First-principles data

crystal	case	theory	binding energy of the two layers [J/m²]
Ga2SeS	2D slab, bilayer, 180° twist, Se on top of S	LDA	0.077
Sb2SeTe2	sheet, two layers, parallel, Te over Sb	PBE+D3(BJ)	0.374
ZrS2	2D slab, 2L, θ = 180°, S atop S	PET-MAD-S 1.6+D3(BJ) (machine-learned potential)	0.234
PbBr2	2D slab, parallel bilayer, Br-on-Br stacking	rev-vdW-DF2	0.096
CdSc2Se4	2D slab, parallel bilayer, Se-on-Se stacking	PBE+D3(BJ)	0.193
WS2	2D slab, 2L, θ = 180°, S atop S	optB88-vdW	0.312
InGaSeTe	sheet, two layers, parallel, Se over a hollow	PBE+D3(BJ)	0.297
ScSbTe3	2D slab, two monolayers in the same orientation, tellurium above antimony	PET-MAD-S 1.6+D3(BJ) (machine-learned potential)	0.377
Bi2Te3	2D slab, bilayer, 0° twist, Te over deeper-lying Te	PBE+D3(BJ)	0.448
PtSe2	sheet, two layers, parallel, Se over Pt	LDA	0.197
SnSiCS	2D slab, 2L, θ = 180°, Sn atop Sn	PBE+D3(BJ)	0.360
InS	2D slab, 2L, θ = 180°, S atop S	PBE+D3(BJ)	0.180
SnS2	2D slab, 2L, θ = 180°, S atop S	PET-OMAD-S+D3(BJ) (machine-learned potential)	0.293
GaS	sheet, two layers, turned 180°, S over S	PBE+D3(BJ)	0.187
In2SeS	2D slab, bilayer, 180° twist, Se on top of In	PBE+D3(BJ)	0.285
WSeTe	2D slab, bilayer, one layer rotated by 180°, Se at the hollow site	MACE-MPA-0+D3(BJ) (machine-learned potential)	0.602